The reaction Mo(CO)6 → Mo(CO)5* + CO at a full inhibitor layer of trimethoxy(phenyl)silane (bound by SiPh(OMe)3 + H* → SiC8H11O2* + CH4O; 2.1 per nm²) on a-SiO$_2$ with an OH site density of 4.1 sites/nm² (1.45 nm² cell) was studied in ωB97M-V//r2SCAN+rVV10 (remark: not checked against measurements; from a constrained structure, not a true saddle; one patch of a glass that a learned potential made; the slab has a lower form), where its apparent barrier (transition state vs. separated reactants) equals 0.98 eV, its activation barrier relative to the adsorbed state equals 1.64 eV and its ΔE$_{TS}$, inhibited minus uninhibited surface, each at its best site equals 0.77 eV. Within r2SCAN+rVV10, InMe3 adsorbed on TiN(111), with a full layer of O in the places of the next N (coverage 1.08 per nm², intact) (remark: an idealized termination; at best metastable, as a reacted form is lower in r2SCAN+rVV10) is found to have a q$_{ads}$ (Bader, net) of 0.09 e and a ΔΦ$_{ads}$ of 0.07 eV. *SiH$_2$F$_2$ → *SiHF$_2$ + *H over Ir(211) was studied in RPBE//rev-vdW-DF2 (remark: it probably has a faster way to split; the saddle is mainly another motion than the bond's breaking; the top lies below the separated reactants or products), where its saddle-point energy with respect to the gaseous reactant equals 0.15 eV. Within B3LYP-D4/C-PCM with no outer waters, aqueous [Ga(C2H4NO2)(OH)(H2O)3]⁺ (octahedral, singlet, ligand bound by 1 amine N and 1 carboxyl O; ligand, in any protonation state: glycinate) is found to have an O-H bond distance (most positive H) of 0.973 Å, a zero-point energy of 416.6 kJ mol⁻¹ and a ligancy of Ga of 6. the (0001) face of β-Si$_3$N$_4$ (6.0 NH$_2$ + 6.0 NH per nm²) after adsorption of 1.3 HF per nm² (1.50 nm² cell) was studied in r2SCAN+rVV10 (remark: from a provisional projection), where its ICOHP_avg,before of retained Si–N back bonds for surface Si that ends up bonded to 1 added F equals -8.21 eV and its ICOHP_avg,after of retained Si–N back bonds for surface Si coordinated by 1 added F equals -8.55 eV. Within rev-vdW-DF2//r2SCAN+rVV10, the etch step (*NH)2(*O)Si(OH) + HF(g) → (*NH)2SiF(OH) + *OH (HF breaking the Si-O back bond, with a neighbouring group of the surface as the proton's relay) on amorphous Si$_2$N$_2$O surface bearing 1.7 NH$_2$ groups, 3.4 OH groups and 3.4 NH groups per square nanometer (at the Si that starts bonded to O at 1.62, O at 1.66, N at 1.70 and N at 1.73 Å, whose 1.66 Å bond breaks, 1.18 nm² cell) (remark: not checked against measurements; its edge-sharing tetrahedra may be unusually reactive; one patch of a glass that a learned potential made; one site of one small amorphous model; the surface is metastable, as it has a lower form) is found to have a product energy relative to the separated reactants of -0.45 eV. Within r2SCAN+rVV10//rev-vdW-DF2, MoCl4 adsorbed on Mo(110) precovered with 23.2 B per nm² (1.12 nm² cell) (remark: the same calculation in rev-vdW-DF2 missed its lab check on clean surfaces; an adsorbed state may be short-lived; it may split as it lands) is found to have a weakening of adsorption relative to the clean surface (positive if weaker) of 2.27 eV. Within r2SCAN meta-GGA, an In atom (bonded to 5 O; 2.87 Å from the defect) at interstitial H (charge -1; as H on metal; nearest metals Zn at 1.7 Å, Zn at 1.7 Å, Zn at 2.7 Å, In at 2.9 Å and Zn at 3.0 Å) in non-crystalline In–Ga–Zn oxide with [In]:[Ga]:[Zn] = 1:1:2 (remark: not checked against measurements; a learned potential made the glass; usually not the lowest form at this charge; without the cell's charged background, about 0.2 eV higher per unit of positive charge; with the core hole its sign may differ) is found to have an initial-state contribution to the In 1s binding energy shift from the average over In atoms in the defect-free film of -0.16 eV and an initial-state In 1s core-level binding energy shift relative to the same atom in the defect-free structure of 0.08 eV. An O atom (neighbours Ga at 1.84 Å (which has 4 O), Ga at 1.86 Å (4 O), Zn at 2.06 Å (4 O); 3.56 Å from the defect) at an O vacancy holding one H (charge -1; as H on metal; the missing O was bonded to 2 In, 1 Ga and 1 Zn; nearest metals Ga at 1.8 Å, Zn at 1.9 Å, In at 2.3 Å, In at 3.5 Å and In at 3.6 Å) in amorphous InGaZnO4 (cooled at 270 K/ps) was studied in LAK on r2SCAN geometries (remark: such values missed their lab check; a learned potential made the glass; metals trap two of the electrons, and in HSE06 such forms are almost never as stable as charge +1; includes a lasting rearrangement of the glass), where its ¹⁷O quadrupole coupling constant (C_Q) equals 3.93 MHz and its η (EFG) equals 0.58. Within transition-state theory on rev-vdW-DF2//r2SCAN+rVV10, acetylacetone (enol) adsorbed on a-TiO$_2$ with an OH site density of 4.1 sites/nm² (1.46 nm² cell, gas at 10 Pa) (remark: not checked against measurements; one patch of a glass that a learned potential made) is found to have a base-10 logarithm of the equilibrium fractional coverage of the intact adsorbate at 250 °C, without reactions of -5.7. the reaction 2 Co(CH2CHCH2)(CO)3(g) + SiH2Cl2(g) → Co2Si(s) + C2H4(g) + 2 C2H2(g) + 6 CO(g) + H2(g) + 2 HCl(g) was studied in optB88-vdW//rev-vdW-DF2 (remark: this method missed its lab check, putting depositions too far uphill), where its ZPE-uncorrected reaction energy (electronic energies only) equals 9.84 eV, its reaction free energy at 200 °C with each gas at 1 bar equals 3.03 eV, its reaction free energy at 300 °C with each gas at 1 bar equals 1.78 eV and its reaction free energy at 400 °C with each gas at 1 bar equals 0.53 eV. Within PBEsol + Landauer transport, the Σ5 (210)[001] symmetrical tilt grain boundary of CsCl-type RuAl with interstitial nitrogen (0.84 solute atoms per nm²) (remark: the same calculation in r2SCAN missed its lab check on pure metals' clean boundaries; may not be converged) is found to have an added area-specific resistance vs. the undoped boundary of 0.2 fΩ m², a RA of 1.90 fΩ m², a mean electron reflection probability of 71.8 % and a Landauer conductance per unit area of 0.3775 ×10¹⁵ S/m². Within HSE06 hybrid DFT, Y on Ge's site in diamond-cubic Ge (Fd-3m) (in its lowest form at each charge) is found to have a lowest principal elastic dipole moment at charge -1 and E$_F$ = E$_v$ (positive sign: defect expands the lattice) of -0.1 eV, a P$_2$ (principal elastic dipole components ordered P$_1$ ≤ P$_2$ ≤ P$_3$, positive = expansive), q = -1, E$_F$ = E$_{VBM}$ of 7.4 eV and a P$_1$ in the -1 charge state for E$_F$ = E$_v$ (elastic dipole principal values ordered P$_1$ ≥ P$_2$ ≥ P$_3$, positive for dilatation of the crystal) of 7.4 eV. the gas-phase dissociation Si(O)MeF⁻ → SiMeF + O⁻ was studied in ωB97M-V//ωB97X-D3(BJ) (remark: not checked against measurements), where its fragmentation energy at 0 K equals 5.34 eV. a single S dopant replacing a host atom 4.6 Å under the W(100) surface was studied in r2SCAN+rVV10 on rescaled rev-vdW-DF2 geometries (remark: the same calculation in rev-vdW-DF2 missed its lab check on pure metals), where its substitutional formation energy E$_f$ (μ_S from gaseous H$_2$S minus H$_2$, μ_W from bulk solid W) equals 3.22 eV. Within DFT (PBEsol), TiO$_2$ (rutile) ((110) film clamped to the lattice of SnO2, space group Ima2, the ideal rutile cell's axes a ≤ b) (remark: not checked against measurements) is found to have a unit cell parameter a of 4.613 Å, a lattice parameter b of 4.613 Å, a lattice constant c of 3.211 Å, a formula-unit volume of 34.09 Å3 and a largest departure of a unit-cell angle from 90° of 3.9 degrees. The reaction SiH2Cl2(g) → SiHCl2* + H* (dissociative adsorption) at the two atoms of one dimer (bare Si and bare Si) on adsorbate-free Si(001)-2×1 with one As atom on the nearest crystallographically similar top site not bonded to the site (2.36 nm² cell) was studied in HSE06-D3(BJ)//r2SCAN+rVV10 (remark: not checked against measurements), where its adsorption energy before reaction, E(adsorbed) − E(separated) equals -0.52 eV and its reaction energy from separated reactants to product equals -2.57 eV. the gas-phase silylation Nb(CH3)3Cl2 + SiH4 → Nb(SiH3)(CH3)3Cl + HCl was studied in ωB97X-D3(BJ), where its change in entropy from reactants to products at 298 K and 1 bar equals 2.6 J/(mol K) and its ZPE contribution to the enthalpy of reaction equals -1.9 kJ mol⁻¹. Within r2SCAN meta-GGA, the Co$_{N}$ defect in ditantalum nitride (P$\bar{3}$1m) (the lowest of the inequivalent sites) (remark: not checked against measurements) is found to have an E$_{sol}$(Co) vs. bulk Co and N$_2$ of 5.85 eV. SiHOH* → SiOH* + H* on the Mo/Si-terminated (110) surface of tetragonal MoSi$_2$ was studied in harmonic transition-state theory on optB88-vdW//rev-vdW-DF2 (remark: the same calculation in rev-vdW-DF2 missed its lab check on barriers), where its log10 k$_f$(200 °C) in s⁻¹ equals 7.0, its log10 k$_f$(300 °C) in s⁻¹ equals 8.1, its log10 k$_f$(400 °C) in s⁻¹ equals 8.9 and its log10 of the reverse rate constant in s⁻¹ at 300 °C, per site at unit coverages equals 8.1. P21/c Hf$_{0.5}$Zr$_{0.5}$O$_2$ with 6.25% of the cations replaced by Gd, charge-balanced by O vacancies at 1.56% site concentration (clamped to the polar phase's (001) plane at +2% biaxial strain, in its own lowest orientation, one quasi-random Hf15Zr15Gd2O63 cell) was studied in r2SCAN+rVV10, where its cell volume per cation equals 35.34 Å3 and its σ$_{in}$-plane, mean (+ tensile, − compressive) equals -0.1 GPa. the aqueous complexation of [Sc(H$_2$O)$_7$]³⁺ with the dianion C$_2$H$_6$O$_7$P$_2$²⁻ yielding [Sc(C$_2$H$_6$O$_7$P$_2$)(H$_2$O)$_5$]⁺ plus 2 H$_2$O (ligand, in any protonation state: 1-hydroxyethane-1,1-diphosphonate) was studied in ωB97M-V/C-PCM//B3LYP-D4 with no outer waters (remark: the same calculation in ωB97M-V/SMD missed its lab check), where its log K for binding at 25 °C equals 35.2. Within LDA on r2SCAN+rVV10 geometries, a freestanding (112)-oriented tetragonal Hf$_{0.5}$Zr$_{0.5}$O$_2$ (P42/nmc) thin film with a thickness of 12 cation layers (indexed on a 3.6 × 3.6 × 5.2 Å cell, Hf and Zr in alternate planes, bare) (remark: not checked against measurements) is found to have a relative energy of the parent bulk polymorph, referenced to bulk monoclinic P21/c of 84.7 meV per cation. Within DFT (PBEsol), interstitial O atom in a symmetric Pt(111)/amorphous HfO$_2$/Pt(111) structure (2.9 Å inside the electrode from interface 1, 9.9×10¹³ per cm²) (remark: one site in one model; not checked against measurements) is found to have a formation energy with the electron reservoir at the electrode Fermi level and O$_2$ molecules as the atomic reservoir of 1.14 eV. Within r2SCAN + harmonic transition-state theory, O-vacancy defect near the interface of an amorphous HfO$_2$ film on amorphous InGaZnO$_4$ (2.0 Å into the amorphous InGaZnO4 from interface 2, total charge +1, reaction: H in the O vacancy → the vacancy + H on a nearby anion) (remark: one path at one site in one model; the reactants have a lower arrangement; only H's modes are counted; no tunnelling; not checked against measurements) is found to have a hydrogen-to-deuterium isotope effect on the forward reaction rate at 125 °C of 1.9 and a hydrogen-to-deuterium isotope effect on the forward reaction rate at 400 °C of 1.6. A nearest-neighbor Si$_{Al}$–Si$_{Al}$ pair in sapphire (alumina) (charge -2, atom: Si with 3 O at 1.89 Å, 1 Si at 2.17 Å and 1 Al at 2.45 Å, part of the defect) was studied in r2SCAN meta-GGA (remark: leaves out electrons in basins with no nucleus), where its ground-state partial charge on silicon from Bader analysis equals 1.51 e. V$_{Si}$-mediated Bi$_{Si}$ diffusion in 4H-silicon carbide (path: the lowest for long-range travel within one plane, charge +1) was studied in DFT (PBEsol) (remark: not checked against measurements), where its E$_m$ equals 6.97 eV. the aqueous conversion of [Pb(CH2N5)(H2O)4]⁺ (square pyramidal, singlet, ligand bound by 1 ring N) to [Pb(CH2N5)(H2O)5]⁺ (pentagonal pyramidal, singlet, ligand bound by 1 ring N) (balanced by liquid water; ligand, in any protonation state: 5-aminotetrazolate) was studied in ωB97M-V/SMD//B3LYP-D4 with 12 explicit outer waters and a learned potential's vibrations (remark: not checked against measurements; unsure by about 10 kJ/mol), where its standard Gibbs energy change at 25 °C equals 8.0 kJ mol⁻¹. Within optB88-vdW//rev-vdW-DF2, the reaction CH3CH* → CH2CH* + H* on Al-terminated Al3Ta(110) (remark: not checked against measurements) is found to have a reaction energy with each species adsorbed separately of 0.74 eV. the dissociation of Mo(O)HCl into MoHCl and O in the gas phase was studied in CCSD(T)//ωB97X-D3(BJ) (remark: not checked against measurements; some of this molecule's thresholds have a large triples correction), where its BDE(0 K) equals 6.81 eV. the gas-phase dissociative electron attachment e⁻ + allyl → CH2=C=CH2 + H⁻ (parent molecule: allyl radical) was studied in r2SCAN-D4//ωB97X-D3(BJ) (remark: not checked against measurements), where its thermodynamic threshold energy at 0 K equals 1.89 eV. Within ωB97X-D3(BJ), gaseous CH2FBr⁺ (doublet, cation of: bromofluoromethane) is found to have a charge on the C atom from Hirshfeld population analysis (HPA) of 0.14 e, a charge on each hydrogen atom by Hirshfeld partitioning of 0.12 e, a charge on the F atom from Hirshfeld population analysis (HPA) of 0.00 e, a charge on the Br atom from Hirshfeld population analysis (HPA) of 0.62 e, a Hirshfeld spin population ρ$_{spin}$(C) of 0.04 and a Hirshfeld spin population ρ$_{spin}$ of each H of 0.02.